DFT results

bare α-quartz SiO2(0001), closed by siloxane bridges, band of the C-H stretch of CH3 bonded to N (one mode per cell) at the reacting site after the step Hf(NEtMe)4 → Hf(NEtMe)3* + NEtMe*, cell covering 1.4 square nanometres by r²SCAN+rVV10 (remark: such values missed their lab check in r2SCAN+rVV10; the product may have lower forms) → harmonic wavenumber 2919 cm-1, anharmonic frequency (Morse estimate) 2791 cm-1, harmonic frequency with H replaced by D 2102 cm-1
Si(001)-2x1 with a chemisorbed H layer, band of the scissor of SiH2 bonded to two Si (one mode per cell) at the reacting site before the step H* + H* → H2(g) (with one atom from each of two neighbouring top atoms that aren't dimerised (SiH-H and GeH-H); each site atom also has an outer H), cell covering 2.4 square nanometres by rev-vdW-DF2 → harmonic wavenumber 881 cm-1
HfZrO4 (HZO) in No. 7, H_i-Vac_O complex, polar orthorhombic phase, Hf and Zr in alternate (001) planes, charge -1, at a 4-fold site of O, C1 symmetry, local vibrational mode: the 2nd highest of 2 by PBEsol at r²SCAN's lattice → harmonic wavenumber 1139 cm-1
beta-silicon nitride in No. 176, Ti_Si-Si_N complex, charge +3, Cs symmetry, local vibrational mode: the highest of 4, mainly a stretch of N-Si by HSE06 at r²SCAN's lattice (remark: may lie within the host's longitudinal optical band) → harmonic wavenumber 1143 cm-1